At the TASK level, C on Si's site near the interface of nitrided SiO2 on 4H-SiC(11-20) (3.7 Å into the 4H-SiC from interface 1, at a site bonded to 4 C) (remark: one site in one model; shallow levels aren't counted) shows a stable charge state at the VBM of 4H-SiC of 0.00 e and a stable defect charge in the n-type limit (E_F = E_CBM) of 4H-SiC of -1 e.